Calculations on gaseous Co(OAc)3 (name: tris(acetato)cobalt) with PBE0-D3(BJ)//ωB97X-D3(BJ) (remark: not checked against measurements) yield a vertical ionization energy of 8.93 eV, an adiabatic ionization energy of 8.75 eV, a vertical electron affinity of 1.08 eV and an adiabatic electron affinity of 3.25 eV.
Calculations on gaseous GaMe2(NEtMe) (name: (ethylmethylamido)dimethylgallium) with CCSD(T)//ωB97X-D3(BJ) yield a vertical ionization energy of 7.92 eV.
Calculations on gaseous WF4(NH2) (name: amidotetrafluorotungsten) with CCSD(T)//ωB97X-D3(BJ) (remark: not checked against measurements) yield a vertical ionization energy of 8.91 eV, an adiabatic ionization energy of 8.55 eV, a vertical electron affinity of 0.97 eV, an adiabatic electron affinity of 1.57 eV and an anion vertical detachment energy of 2.22 eV.
With CCSD(T)//ωB97X-D3(BJ), we obtain for gaseous WCp(NO) (name: (cyclopentadienyl)(nitrosyl)tungsten) (remark: not checked against measurements; a ground state's spin is unsure) a vertical ionization energy of 6.82 eV, an adiabatic ionization energy of 6.59 eV, a vertical electron affinity of 1.40 eV and an adiabatic electron affinity of 1.52 eV.
With CCSD(T)//ωB97X-D3(BJ), we obtain for gaseous Co(CO)(NO)(NCMe) (name: (acetonitrile)(carbonyl)(nitrosyl)cobalt) (remark: not checked against measurements) a vertical ionization energy of 6.69 eV, an adiabatic ionization energy of 6.53 eV and an anion vertical detachment energy (the anion is rearranged) of 2.02 eV.
With CCSD(T)//ωB97X-D3(BJ), we obtain for gaseous IrF(CO)3 (name: tricarbonylfluoroiridium) (remark: not checked against measurements) a vertical ionization energy of 9.31 eV, an adiabatic ionization energy of 9.17 eV, a vertical electron affinity of 1.08 eV, an adiabatic electron affinity of 1.34 eV and an anion vertical detachment energy of 1.43 eV.
Calculations on gaseous RhOI2 (name: diiodooxorhodium) with r²SCAN-D4//ωB97X-D3(BJ) (remark: not checked against measurements; this method's vertical and adiabatic electronic energies are in an impossible order, so at least one is poor) yield a vertical ionization energy of 8.82 eV and an adiabatic ionization energy (the cation is rearranged) of 9.81 eV.
Calculations on gaseous Hf(OMe)4(py) (name: tetramethoxo(pyridine)hafnium) with B2GP-PLYP-D3(BJ)//ωB97X-D3(BJ) (remark: not checked against measurements) yield a vertical ionization energy of 8.93 eV, an adiabatic ionization energy of 7.94 eV, an adiabatic electron affinity of 0.37 eV and an anion vertical detachment energy of 0.88 eV.
Calculations on gaseous TiCl3(OEt) (name: trichloro(ethoxo)titanium) with CCSD(T)//ωB97X-D3(BJ) (remark: not checked against measurements) yield a vertical ionization energy of 11.21 eV and a vertical electron affinity of 1.35 eV.
Calculations on gaseous PtF(acac) (name: (acetylacetonato)fluoroplatinum) with B2GP-PLYP-D3(BJ)//ωB97X-D3(BJ) (remark: not checked against measurements) yield a vertical ionization energy of 8.65 eV, an adiabatic ionization energy of 8.41 eV, a vertical electron affinity of 1.50 eV, an adiabatic electron affinity of 1.91 eV and an anion vertical detachment energy of 2.61 eV.
With ωB97M-V//ωB97X-D3(BJ), we obtain for gaseous Sc(NEtMe)2(OH) (name: bis(ethylmethylamido)(hydroxo)scandium) (remark: not checked against measurements) a vertical ionization energy of 7.60 eV, an adiabatic ionization energy (the cation is rearranged) of 6.82 eV, an adiabatic electron affinity of 0.16 eV and an anion vertical detachment energy of 0.49 eV.
With ωB97M-V//ωB97X-D3(BJ), we obtain for gaseous Ge(Me-amd)2 (name: bis(N,N'-dimethylacetamidinato)germanium) (remark: not checked against measurements) a vertical ionization energy of 7.17 eV and an adiabatic ionization energy of 6.38 eV.
With CCSD(T)//ωB97X-D3(BJ), we obtain for gaseous SiMe3(NEtMe) (name: (ethylmethylamino)trimethylsilane) (remark: not checked against measurements) a vertical ionization energy of 7.99 eV and an adiabatic ionization energy of 7.53 eV.
With PBE0-D3(BJ)//ωB97X-D3(BJ), we obtain for gaseous B(iPr)3 (name: triisopropylborane) a vertical ionization energy of 9.12 eV and an adiabatic ionization energy of 8.37 eV.
With r²SCAN-D4//ωB97X-D3(BJ), we obtain for gaseous W(CO)4(py) (name: tetracarbonyl(pyridine)tungsten) (remark: not checked against measurements) a vertical ionization energy of 7.34 eV, an adiabatic ionization energy of 7.20 eV, a vertical electron affinity of 1.52 eV, an adiabatic electron affinity of 1.82 eV and an anion vertical detachment energy of 2.01 eV.